Computed values

We ran r²SCAN on ordered Cd0.875Zn0.125Se (P3m1) (+1.2% shear strain between [11-20] and [0001]) and found that its electron effective mass is 0.10 mₑ.

When Zr3TiO8 (Amm2) (at 12 GPa) is calculated with r²SCAN (remark: doubtful), the electron effective mass is 1.33 mₑ.

When ZrHfSiO6 (P2) (at 1.5 GPa) is calculated with optB88-vdW, the electron effective mass is 0.60 mₑ.

When Pb6SiO8 (P63mc) (on the lattice of Sn6SiO8) is calculated with PBEsol, the electron effective mass is 0.34 mₑ.

When ordered GeS0.25Se0.75 (Pm) (-2.4% biaxial strain in the (001) plane, other dimensions held) is calculated with rev-vdW-DF2 (remark: doubtful: the gap is so narrow that the bands may be inverted), the electron effective mass is 0.20 mₑ.

When Cd4SbB3O10 (Cm) (-1% biaxial strain in the (010) plane) is calculated with PBE, the electron effective mass is 0.92 mₑ.

We ran GFN1-xTB (tight binding) on WMoS2Se2 (P3m1) (-0.75% biaxial strain in the (0001) plane) (remark: doubtful) and found that its electron effective mass is 1.00 mₑ.

When magnesium orthogermanate (P-3m1) (-1.6% uniaxial strain along [11-20]) is calculated with PBE, the electron effective mass is 0.37 mₑ.

We ran PBE on AlIn2GaO6 (R3) and found that its electron effective mass is 0.21 mₑ.

We ran PBE+D3 on bismuth trichloride (P-31m) and found that its electron effective mass is 0.75 mₑ.

When HfGe2SiO8 (Imm2) (at 4 GPa) is calculated with LDA, the electron effective mass is 0.34 mₑ.

When a sheet of MoTe2 (-1.6% uniaxial strain in its plane, at right angles to a shortest lattice vector) is calculated with PBEsol (remark: doubtful), the electron effective mass is 0.53 mₑ.

When PbMgS2 (P3m1) is calculated with PBEsol, the electron effective mass is 0.47 mₑ.

We ran LDA on Sn2GeSiO8 (Cmmm) and found that its electron effective mass is 0.23 mₑ.

We ran r²SCAN on ordered Sn0.75Ge0.25O (P21) and found that its electron effective mass is 0.36 mₑ.

We ran PBE on CdHgZn2S4 (Cm) (-2% biaxial strain in the (100) plane) and found that its electron effective mass is 0.12 mₑ.

When ordered Si0.5Ge0.5 (P3m1) (+1.5% shear strain between [1-100] and [0001]) is calculated with GFN1-xTB (tight binding) (remark: doubtful), the electron effective mass is 0.32 mₑ.

We ran r²SCAN on GaSc3O6 (R3) and found that its electron effective mass is 1.89 mₑ.

We ran r²SCAN on Li8GeO6 (P63cm) (+4.5% uniaxial strain along [1-100]) and found that its electron effective mass is 0.61 mₑ.

We ran PBE on Ba4SrZr5O15 (Cmmm) (+0.75% biaxial strain in the (001) plane) and found that its electron effective mass is 0.52 mₑ.

We ran WC on zinc-blende GeC (F-43m) (-2.25% biaxial strain in the (110) plane) and found that its electron effective mass is 0.32 mₑ.

When ZrSiC2 (P3m1) is calculated with PBE (remark: doubtful), the electron effective mass is 0.52 mₑ.

We ran r²SCAN on ordered In0.75Ga0.25P (Cm) (+1.5% biaxial strain in the (001) plane) and found that its electron effective mass is 0.08 mₑ.

We ran LDA on InAl2GaS6 (R3) (+1.2% biaxial strain in the (11-20) plane) and found that its electron effective mass is 0.15 mₑ.

We ran PBE on potassium hexafluoroplatinate(IV) (P-3m1) (remark: doubtful) and found that its electron effective mass is 3.08 mₑ.

We ran LDA on Ge2OF2 (C2/m) and found that its electron effective mass is 1.41 mₑ.

We ran rSCAN on TiGeSiO6 (P2) (remark: doubtful) and found that its electron effective mass is 3.21 mₑ.

When a 2D form of Sn3Ge5S4Se4 (+3% biaxial strain in its plane) is calculated with LDA (remark: doubtful), the electron effective mass is 0.27 mₑ.

We ran PBEsol on hafnium orthosilicate (Cmmm) and found that its electron effective mass is 0.52 mₑ.

We ran GLLB-SC on GeSi3 (P2/m) (-0.5% uniaxial strain along [100]) and found that its electron effective mass is 0.27 mₑ.

We ran PBEsol on scandium tantalate (Cmc21) (remark: doubtful) and found that its electron effective mass is 2.08 mₑ.

When Pb2ZrSnSe6 (Cm) (+1.5% shear strain between [100] and [010]) is calculated with r²SCAN, the electron effective mass is 0.62 mₑ.